According to PBEsol, Ti in place of Si at the MoSi2(110) (tetragonal) / TaN(0001) (WC-type, Ta-terminated) coincidence interface (0.71 nm² of interface per solute atom, surface cell ratio 4:9, relative rotation 0.1°, residual TaN strain 2.8% / 2.5%) (remark: the same calculation in r2SCAN missed its lab check; an idealized interface, with no sites tried inside the TaN; the conductor would break within itself first) has a change in Griffith work of interfacial separation per solute atom (Rice-Wang, negative if embrittling), solute on the TaN fracture surface of 1.52 eV.

According to PBEsol, Mn substituting for Ti at the coincidence interface of C54 TiSi2(001) with bcc Ta(110) (one solute atom per 1.18 nm², matched at 6:15 surface cells, rotated by 10.7°, Ta strained by 1.6% and 0.2%, with a the shortest axis and c the longest) (remark: the same calculation in r2SCAN missed its lab check; an idealized interface, with no sites tried inside the Ta; the conductor would break within itself first) has a Rice-Wang strengthening energy per solute atom (positive = strengthening, negative = embrittling), solute remaining on the Ta surface of 2.35 eV.

According to r2SCAN, CoSi2(111) (Si-terminated)/WC-type TaN(0001) (Ta-terminated) CSL interface with Ru in place of Co (0.86 nm² of interface per solute atom, surface cell ratio 7:12, relative rotation 10.9°, residual TaN strain -2.2% / -2.2%) (remark: this method missed its lab check; an idealized interface, with no sites tried inside the TaN; the conductor would break within itself first) has a change in Griffith work of interfacial separation per solute atom (Rice-Wang, negative if embrittling), solute on the CoSi2 fracture surface of 0.53 eV and a W_sep(segregated) − W_sep(clean) per unit area, solute on the CoSi2 fracture surface of 0.10 J/m².

According to RPBE+D4, Cu substituted at Ni sites of the NiAl(110)/graphene bilayer coincidence interface (solute coverage of one atom per 1.04 nm², surface unit cells matched 9:20, relative rotation 30°, 0.8% and -1.2% strain on graphene) (remark: the same calculation in r2SCAN missed its lab check; an idealized interface, with no sites tried inside the graphene) has a change in Griffith work of interfacial separation per solute atom (Rice-Wang, negative if embrittling), solute on the NiAl fracture surface of 0.02 eV.

According to RPBE, Pt at the Cu/TaN coincidence phase boundary, (111) plane of Cu against the N-terminated (0001) plane of WC-type TaN (0.66 nm² of interface per solute atom, surface cell ratio 4:3, relative rotation 30°, residual TaN strain -0.6% / -0.6%) (remark: the same calculation in r2SCAN missed its lab check; an idealized interface, with no sites tried inside the TaN; the fracture surfaces are metastable) has a change in Griffith work of interfacial separation per solute atom (Rice-Wang, negative if embrittling), solute on the TaN fracture surface of 1.39 eV.

At the PBEsol level, Ni-segregated Ru(0001)/TiN(001) coincidence interface (1.01 nm² of interface per solute atom, surface cell ratio 16:11, relative rotation 4.3°, residual TiN strain 3.1% / -0.2%) (remark: the same calculation in r2SCAN missed its lab check; an idealized interface, with no sites tried inside the TiN) shows a change in Griffith work of interfacial separation per solute atom (Rice-Wang, negative if embrittling), solute on the TiN fracture surface of 2.96 eV.

At the RPBE level, In at a Σ = 13 (31-40)[0001] symmetric tilt GB in hexagonal close-packed Ru (1 solute atom per 0.83 nm²) (remark: only its sign in r2SCAN was checked against measurements; the host has moments that may be an artifact) shows a Rice-Wang change in cleavage work per impurity atom (negative when embrittling), impurity left in place on cleavage of -1.13 eV.

At the PBEsol level, Si-terminated CoSi2(111)/Ru(0001) coincidence interface with Ti on the Co site (solute coverage 1 atom per 0.86 nm², 7:13 coincidence cell, 5.2° rotation, Ru strained 2% and 2%) (remark: the same calculation in r2SCAN missed its lab check; an idealized interface, with no sites tried inside the Ru; the conductor would break within itself first) shows a change in Griffith work of interfacial separation per solute atom (Rice-Wang, negative if embrittling), solute on the CoSi2 fracture surface of 0.85 eV.

According to RPBE, Ti_Ru substitutional defect at the coincidence-site interface of RuAl(110) and cubic (3C) SiC(111) with Si termination (1.64 nm² of interface per solute atom, surface cell ratio 13:20, relative rotation 16.1°, residual SiC strain 0.8% / -1.3%) (remark: the same calculation in r2SCAN missed its lab check; an idealized interface, with no sites tried inside the SiC; includes a transfer of charge that parted faces wouldn't have) has a change in Griffith work of interfacial separation per solute atom (Rice-Wang, negative if embrittling), solute on the SiC fracture surface of 0.66 eV.

According to r2SCAN, Mg segregant at the Σ3 (112)[1-10] STGB in bcc W (1 solute atom per 0.74 nm²) (remark: only its sign was checked against measurements) has a Rice-Wang change in cleavage work per impurity atom (negative when embrittling), impurity left in place on cleavage of -1.70 eV and a ΔW_sep per unit area, no solute redistribution after cleavage of -0.37 J/m².

At the PBEsol level, Sc at the Σ5 (001) twist grain boundary in bcc Mo (1 solute atom per 0.99 nm²) (remark: only its sign in r2SCAN was checked against measurements) shows a Rice-Wang change in work of separation per solute atom, solute at its most stable site on either fracture surface (negative if embrittling) of -1.29 eV.

At the r2SCAN level, Mo solute atom at a CSL interface of Cu(111) and Ru(0001) (solute coverage 1 atom per 0.72 nm², 13:12 coincidence cell, 16.1° rotation, Ru strained -2.7% and -2.7%) (remark: this method missed its lab check; an idealized interface, with no sites tried inside the Ru; the conductor would break within itself first) shows a Rice-Wang strengthening energy per solute atom (positive = strengthening, negative = embrittling), solute remaining on the Cu surface of 1.08 eV and a work of separation with solute minus that without, per area (solute on the Cu side of the fracture) of 0.24 J/m².

At the PBEsol level, Al-for-Si substitution at the fluorite CoSi2 Σ3 (112)[1-10] STGB (1 solute atom per 1.04 nm²) (remark: not checked against measurements; the fracture surfaces are metastable) shows a Rice-Wang change in work of separation per solute atom, solute at its most stable site on either fracture surface (negative if embrittling) of -0.03 eV.

At the RPBE level, Cl substituting for Si at the coincidence interface of tetragonal MoSi2(110) with TiN(001) (1.06 nm² of interface per solute atom, surface cell ratio 6:12, relative rotation 1.7°, residual TiN strain 2.7% / -3.8%) (remark: the same calculation in r2SCAN missed its lab check; an idealized interface, with no sites tried inside the TiN) shows a change in Griffith work of interfacial separation per solute atom (Rice-Wang, negative if embrittling), solute on the MoSi2 fracture surface of -2.41 eV.

At the RPBE level, Cu substituting for Si at the coincidence interface of tetragonal WSi2(110) with Si-terminated 3C-SiC(111) (one solute atom per 0.71 nm², matched at 4:9 surface cells, rotated by 0.2°, SiC strained by -1.7% and -2.5%) (remark: the same calculation in r2SCAN missed its lab check; an idealized interface, with no sites tried inside the SiC) shows a change in Griffith work of interfacial separation per solute atom (Rice-Wang, negative if embrittling), solute on the WSi2 fracture surface of -0.69 eV.

According to PBEsol, the Σ5 (310)[001] symmetric tilt coincidence-site-lattice boundary in CsCl-type IrAl with Mo occupying the Ir site (1 solute atom per 0.85 nm²) (remark: not checked against measurements) has a Rice-Wang change in cleavage work per impurity atom (negative when embrittling), impurity left in place on cleavage of 1.26 eV.

According to r2SCAN, C-on-Si substitution at the tetragonal-MoSi2(110)/wurtzite-AlN(000-1) coincidence interface, N-terminated on the AlN side (0.71 nm² of interface per solute atom, surface cell ratio 4:9, relative rotation 0.1°, residual AlN strain -2.8% / -3.1%) (remark: this method missed its lab check; an idealized interface, with no sites tried inside the AlN; the conductor would break within itself first; the fracture surfaces are metastable) has a change in Griffith work of interfacial separation per solute atom (Rice-Wang, negative if embrittling), solute on the MoSi2 fracture surface of -1.31 eV and a W_sep(segregated) − W_sep(clean) per unit area, solute on the MoSi2 fracture surface of -0.30 J/m².